BiBa2K2Sb (P-4m2) ((100) biaxial strain, ε = -1.5%) was studied in PBEsol, where its strain energy per atom equals 2.215 meV atom⁻¹ and its mean biaxial stress (tension positive) equals -0.521 GPa.
HfBi2CaO6 (R3) ((0001) biaxial strain, ε = -2.4%) was studied in BEEF-vdW, where its strain energy per atom equals 12.44 meV atom⁻¹ and its mean biaxial stress (tension positive) equals -5.303 GPa.
GaSc2P (Cmcm) ((001) biaxial strain, ε = -0.5%) was studied in MACE-MPA-0 (machine-learned potential), where its strain energy per atom equals 0.472 meV atom⁻¹ and its mean biaxial stress (tension positive) equals -0.773 GPa.
CsSbCl6 (R-3) (-2.4% biaxial strain in the (0001) plane) was studied in LDA, where its strain energy per atom equals 4.870 meV atom⁻¹ and its mean biaxial stress (tension positive) equals -1.339 GPa.
Within bond-order (force field), wurtzite CdSe (P63mc) (-1.5% biaxial strain in the (11-20) plane, other dimensions held) is found to have a strain energy per atom of 5.000 meV atom⁻¹ and a mean biaxial stress (tension positive) of -2.086 GPa.
Ag3RbTe2 (P-3m1) ((0001) biaxial strain, ε = +0.8%) was studied in rMS-RPBEl, where its strain energy per atom equals 0.199 meV atom⁻¹ and its mean biaxial stress (tension positive) equals 0.111 GPa.
Within LDA, SnGe4SSe4 (R3m) (-3% uniaxial strain along [0001]) (remark: doubtful: it relaxed to a cell whose proportions differ from the given one's by over 8%) is found to have a strain energy per atom of 3.284 meV atom⁻¹ and a uniaxial stress σ (positive in tension) of -1.630 GPa.
Within vdW-DF2, V2HfSrO8 (C2/m) ([001] axis strained uniaxially by -0.75%) is found to have a strain energy per atom of 0.282 meV atom⁻¹ and a uniaxial stress σ (positive in tension) of -0.603 GPa.
Within LDA, BaS3 (P-421m) (+0.5% biaxial strain in the (001) plane) is found to have a strain energy per atom of 0.155 meV atom⁻¹ and a mean biaxial stress (tension positive) of 0.454 GPa.
orthorhombic barium titanate (+3% [010]/[001] shear strain) was studied in rigid-ion Morse (force field) (remark: doubtful), where its strain energy per atom equals 1.748 meV atom⁻¹ and its shear stress τ equals 1.460 GPa.
Sn3As2SeS5 (P1) (+1% biaxial strain in the (010) plane, other dimensions held) was studied in PBEsol, where its strain energy per atom equals 1.283 meV atom⁻¹ and its mean biaxial stress (tension positive) equals 0.805 GPa.
magnesium orthosilicate (P-3m1) ((0001) biaxial strain, ε = +1%) was studied in r²SCAN, where its strain energy per atom equals 1.304 meV atom⁻¹ and its mean biaxial stress (tension positive) equals 2.398 GPa.
Within rev-vdW-DF2, AuAgBa2O4 (C2/m) (+3.38% [100]/[001] shear strain) is found to have a strain energy per atom of 2.494 meV atom⁻¹ and a shear stress τ of 1.295 GPa.
Sc2Zr2FeRuCo2 (I4mm) (+2.4% biaxial strain in the (001) plane) was studied in PET-OMat-S (machine-learned potential), where its strain energy per atom equals 15.94 meV atom⁻¹ and its mean biaxial stress (tension positive) equals 6.463 GPa.
GaAlN2 (P4/nmm) (+4.5% shear strain between [110] and [001]) was studied in LDA, where its strain energy per atom equals 14.55 meV atom⁻¹ and its shear stress τ equals 11.81 GPa.
Mg3V2O8 (Cmce) (-1% biaxial strain in the (001) plane) was studied in r²SCAN, where its strain energy per atom equals 1.644 meV atom⁻¹ and its mean biaxial stress (tension positive) equals -2.432 GPa.
MoP (P-6m2) (-2% biaxial strain in the (11-20) plane) was studied in PET-OMat-S (machine-learned potential), where its strain energy per atom equals 16.84 meV atom⁻¹ and its mean biaxial stress (tension positive) equals -9.452 GPa.
β-cristobalite SiO2 (I-42d) (+1.5% biaxial strain in the (100) plane) was studied in PBEsol, where its strain energy per atom equals 1.810 meV atom⁻¹ and its mean biaxial stress (tension positive) equals 1.392 GPa.
B3As2Sb (P3m1) ((10-10) biaxial strain, ε = -1.5%) was studied in r²SCAN, where its strain energy per atom equals 7.141 meV atom⁻¹ and its mean biaxial stress (tension positive) equals -5.091 GPa.
Within PET-MAD-S 1.6 (machine-learned potential), Au4Ag2ZnCd (I4/mmm) (+1% uniaxial strain along [110]) is found to have a strain energy per atom of 0.198 meV atom⁻¹ and a uniaxial stress σ (positive in tension) of 0.349 GPa.
w-indium nitride ([1-100] axis strained uniaxially by +3%) was studied in PBEsol, where its strain energy per atom equals 6.312 meV atom⁻¹ and its uniaxial stress σ (positive in tension) equals 4.663 GPa.
VZnAgO4 (I-4) ((100) biaxial strain, ε = +1.6%) was studied in PBEsol, where its strain energy per atom equals 1.676 meV atom⁻¹ and its mean biaxial stress (tension positive) equals 1.129 GPa.
Within PET-MAD-S 1.6 (machine-learned potential), alpha-zinc pyrovanadate (C2/c) (+1.5% [010]/[100] shear strain) is found to have a strain energy per atom of 0.237 meV atom⁻¹ and a shear stress τ of 0.376 GPa.
Within PET-MAD-S 1.6 (machine-learned potential), Al2InAs3 (Imm2) ((001) biaxial strain, ε = -2.4%) is found to have a strain energy per atom of 8.613 meV atom⁻¹ and a mean biaxial stress (tension positive) of -2.404 GPa.